Task: estimate the r2SCAN+rVV10 result for the etch step *Mo + *I → MoI(g) (the Mo is an adatom, and takes I from the terrace) on Mo(110) with 0.9 I per nm² on its terrace (1.12 nm² cell) (remark: not checked against measurements).
Answer: reaction energy (to the adsorbed products, before desorption) 0.15 eV

Task: estimate the RPBE//rev-vdW-DF2 result for the reaction CH3CH2CH3* → CH3CH2CH2* + H* on Ru(10-11) (remark: not checked against measurements).
Answer: reaction energy (each species adsorbed separately) -0.07 eV

Task: estimate the optB88-vdW//rev-vdW-DF2 result for the step in which adsorbed CH$_2$C(O)CH$_2$O and adsorbed O react to give adsorbed CH$_2$C(O)CHO and adsorbed OH on Cu(111) (remark: not checked against measurements).
Answer: reaction energy (each species adsorbed separately) -0.19 eV

Task: estimate the r2SCAN+rVV10 result for the reaction AlMe2(OiPr) → AlMe(OiPr)* + Me* (AlMe2(OiPr) = isopropoxodimethylaluminium) on clean W(110) (1.13 nm² of surface per supercell) (remark: not checked against measurements).
Answer: reaction energy (from the separated reactants to the adsorbed products, with the surface annealed) -3.46 eV

Q: What does optB88-vdW//rev-vdW-DF2 give for the reaction Ir(acac)(CO)2* + O* → Ir(acac)(CO)* + CO2* on Ir(111) (acac: acetylacetonate) (remark: this method puts whole depositions too far uphill)?
A: The reaction energy (each species adsorbed separately) is 0.68 eV.

Task: estimate the rev-vdW-DF2 result for the formation of SiH$_3$SiH$_2$* and HCl* from Si$_2$H$_6$* and Cl* on the silicon-terminated TiSi(210) surface (indexed with b < c < a) (remark: not checked against measurements; an adsorbate has partly split).
Answer: reaction energy (each species adsorbed separately) 0.94 eV

Q: What does ωB97M-V//r2SCAN+rVV10 give for the reaction SiMe3(NMe2) → SiMe3* + NMe2* (opening one of the surface's Si-O bonds; SiMe3(NMe2) = (dimethylamino)trimethylsilane) on dehydrated a-SiO$_2$ (1.4 free OH nm⁻², strained and exposed Si) (1.45 nm² of surface per supercell) (remark: not checked against measurements; one patch of a glass that a learned potential made; the slab has a lower form)?
A: The reaction energy (from the separated reactants to the adsorbed products) is -3.63 eV.

Task: estimate the rev-vdW-DF2//r2SCAN+rVV10 result for the reaction N-H* + Mo(NtBu)2(NMe2)2 → N-Mo(NtBu)2(NMe2)* + HNMe2 (Mo(NtBu)2(NMe2)2 = bis(tert-butylimido)bis(dimethylamido)molybdenum) at a full inhibitor layer of acetylacetone (enol) (bound by Hacac + NH2* → C5H7O2* + NH3; 3.4 per nm²), less one molecule per cell, on a-Si$_3$N$_4$ with 4.3 NH$_2$/nm² and 4.3 NH/nm² (1.16 nm² of surface per supercell) (remark: not checked against measurements; its edge-sharing tetrahedra may be unusually reactive; one patch of a glass that a learned potential made; the slab has a lower form).
Answer: reaction energy (from the separated reactants to the adsorbed products) 2.17 eV and reaction energy (from the separated reactants to the separated products) 1.63 eV

Q: What does r2SCAN+rVV10 give for the reaction C3H7* → H* + C3H6(g) (β-hydride elimination; the group's β H atom goes to the Si atom that bore the alkyl) at the two atoms of one dimer (Si-C3H7 and Si-H) on clean Si(001)-(2×1) apart from the reaction site (slab model with a 2.36 nm² lateral cell) (remark: not checked against measurements)?
A: The reaction energy (to the separated products) is 1.64 eV.

Q: What does optB88-vdW//rev-vdW-DF2 give for the loss of one N atom from adsorbed HCN to the Rh(111) surface, leaving CH* and N* (remark: not checked against measurements)?
A: The reaction energy (each species adsorbed separately) is -0.66 eV.

Task: estimate the rev-vdW-DF2//r2SCAN+rVV10 result for the reaction [C6H5S]* + HfCp(NMe2)3 → NMe2* + [C6H5S]Hf(C5H5)(NMe2)2 (HfCp(NMe2)3 = (cyclopentadienyl)tris(dimethylamido)hafnium) at a full inhibitor layer of benzenethiol (bound by PhSH + OH* → C6H5S* + H2O; 4.2 per nm²) on amorphous HfO2 with 6.7 OH per nm² (1.19 nm² cell) (remark: not checked against measurements; one patch of a glass that a learned potential made).
Answer: reaction energy (from the separated reactants to the adsorbed products) -0.62 eV and reaction energy (from the separated reactants to the separated products) 0.07 eV

Q: What does optB88-vdW//r2SCAN+rVV10 give for the reaction [C5H14NSi]* + HfCl4 → Cl* + [C5H14NSi]HfCl3* at a full inhibitor layer of (dimethylamino)trimethylsilane (bound by SiMe3(NMe2) → SiC5H14N* + ½ H2; 1.8 per nm²) on clean Pt(111) (1.67 nm² of surface per supercell) (remark: not checked against measurements)?
A: The reaction energy (from the separated reactants to the adsorbed products) is -0.73 eV.

Q: What does r2SCAN+rVV10//rev-vdW-DF2 give for the reaction CH3N* → CH3* + N* on Si-terminated IrSi(011) (axes b < a < c) (remark: not checked against measurements)?
A: The reaction energy (each species adsorbed separately) is 0.10 eV.

Q: What does RPBE//rev-vdW-DF2 give for *MoBr$_4$ + *SiCl$_3$ → *MoBr$_3$ + *SiBrCl$_3$ on Si-terminated tetragonal-phase MoSi$_2$(112) (remark: this method puts whole depositions too far uphill)?
A: The reaction energy (each species adsorbed separately) is -0.75 eV.

Q: What does rev-vdW-DF2 give for SiClN(C(CH$_3$)(NCH(CH$_3$)$_2$))(CH(CH$_3$)$_2$)* → iPr-amd* + SiCl* on the Co/Si-terminated CoSi(100) surface (iPr-amd: N,N'-diisopropylacetamidinate) (remark: not checked against measurements)?
A: The reaction energy (each species adsorbed separately) is -0.34 eV.

Q: What does r2SCAN+rVV10//rev-vdW-DF2 give for *CHNH → *HCN + *H on the Co/Si-terminated CoSi$_2$(110) facet (remark: not checked against measurements)?
A: The reaction energy (each species adsorbed separately) is 0.35 eV.

Task: estimate the r2SCAN+rVV10 result for the reaction [C5H7O2]* + Ru(tmm)(CO)3 → [C5H7O2]Ru(tmm)(CO)2* + CO (Ru(tmm)(CO)3 = tricarbonyl(trimethylenemethane)ruthenium) at a full inhibitor layer of acetylacetone (enol) (bound by Hacac → C5H7O2* + ½ H2; 2.7 per nm²), less one molecule per cell, on clean Co(0001) (1.47 nm² of surface per supercell) (remark: not checked against measurements; other bonds change too).
Answer: reaction energy (from the separated reactants to the adsorbed products) -1.02 eV and reaction energy (from the separated reactants to the separated products) -0.27 eV

Q: What does rev-vdW-DF2 on r2SCAN+rVV10 geometries give for the reaction B-O + HF → B-F + H-O of one molecule with one B-O bond in borophosphosilicate glass with three B and two P to 14 Si (modelled as Si28B6P4O75) (at one 1.36 Å bond picked for a low transition state, with the attacked B bonded to 3 O, and the leaving O to 1 B and 1 Si at an angle of 139° to the bond) (remark: the same calculation in r2SCAN+rVV10 missed its lab check on reaction energies; the glass is a bond-switching model; the attacked bond doesn't fully break)?
A: The reaction energy (from the free gas and the empty glass, negative if favourable) is -0.19 eV.

Task: estimate the r2SCAN+rVV10 result for the reaction Hacac → acac* + H* (by O-H scission; Hacac = acetylacetone (enol)) on a-MoO$_3$ with 4.1 OH/nm² (Mo native oxide model) (1.46 nm² of surface per supercell) (remark: not checked against measurements; one patch of a glass that a learned potential made; the product is barely a minimum).
Answer: reaction energy (from the separated reactants to the adsorbed products) -0.57 eV

Task: estimate the optB88-vdW//rev-vdW-DF2 result for the surface reaction SiH$_4$_ads + Br_ads → SiH$_3$_ads + HBr_ads on Si-terminated tetragonal WSi$_2$(112) (remark: not checked against measurements).
Answer: reaction energy (each species adsorbed separately) 0.76 eV

Q: What does RPBE//rev-vdW-DF2 give for the reaction Al(CH3CH(CH2)CH3)2(Me-amd)* → Al(CH3CH(CH2)CH3)(Me-amd)* + CH3CH(CH2)CH3* on Al-terminated RuAl(100) (Me-amd: N,N'-dimethylacetamidinate) (remark: this method puts whole depositions too far uphill)?
A: The reaction energy (each species adsorbed separately) is -0.53 eV.

Task: estimate the rev-vdW-DF2 result for dissociation of adsorbed SiICH3 into adsorbed SiCH3 and an adsorbed I atom on Si-terminated PtSi(011) (axes b < a < c) (remark: not checked against measurements).
Answer: reaction energy (each species adsorbed separately) -0.41 eV